Calculated properties

With r2SCAN meta-GGA, we obtain for Pd13Fe3 (space group Im-3m, #229) (elements: metals) an energy of the cheapest swap of two unlike atoms of 0.03 eV.
Calculations on Ni3Sn-type lanthanum trialuminide with r2SCAN meta-GGA yield an energy of the cheapest swap of two unlike atoms of 3.78 eV.
Calculations on AlTcGe (space group I4/mmm, #139) with r2SCAN meta-GGA yield an energy of the cheapest swap of two unlike atoms of -0.71 eV.
With r2SCAN meta-GGA, we obtain for Pt3Pr2 (space group Cmce, #64) (remark: another defect is cheaper) an energy of the cheapest swap of two unlike atoms of 2.66 eV.
Calculations on TaLaN3 (space group P21/c, #14) with r2SCAN meta-GGA yield an energy of the cheapest swap of two unlike atoms of 4.14 eV.
Calculations on Al7Mg6 (space group R-3m, #166) with r2SCAN meta-GGA yield an energy of the cheapest swap of two unlike atoms of 0.43 eV.
With r2SCANh, we obtain for CdAg4Ge2S7 (space group Cc, #9) (elements: metals) an energy of the cheapest swap of two unlike atoms of 0.01 eV.
With r2SCAN meta-GGA, we obtain for MgRhSb (space group F-43m) an energy of the cheapest swap of two unlike atoms of 0.99 eV.
With r2SCAN+rVV10, we obtain for V3TaSe8 (space group P-6m2, #187) an energy of the cheapest swap of two unlike atoms of -0.28 eV.
With r2SCAN meta-GGA, we obtain for Rh2In3 (space group P-3m1) an energy of the cheapest swap of two unlike atoms of 2.09 eV.
Calculations on Ni6Sr3Sb4P2 (space group Immm, #71) with r2SCAN meta-GGA (remark: another defect is cheaper) yield an energy of the cheapest swap of two unlike atoms of 2.52 eV.
Calculations on Sb8Te3 (space group R-3m, #166) (elements: metals) with r2SCAN meta-GGA yield an energy of the cheapest swap of two unlike atoms of 0.28 eV.